Computed values

compound	symmetry	theory	calculated band gap E_g [eV]
Tc2BaCs3O8	P-3m1	HSE06	0.0
MnCuS2	Cm	r2SCAN	0.0
TaMnRa2O6	I4/mmm	HSE06	2.7
Ga7CoLa2	P-4m2	r2SCAN	0.0
IrYRa2O6	Fm-3m	r2SCAN	0.0
C16H13NO2S	Cc	r2SCAN+rVV10	2.4
Nb2ZnEu3O9	P-3m1	HSE06	1.6
CrHfSe4	P2/m	HSE06	0.0
BiMg2O6P	Pnma	HSE06	5.1
TiUNa2Te4	P2/m	HSE06	0.7
Al4CaBa	P-3m1	r2SCAN	0.0
Li6Te2S	I4/mmm	HSE06	3.2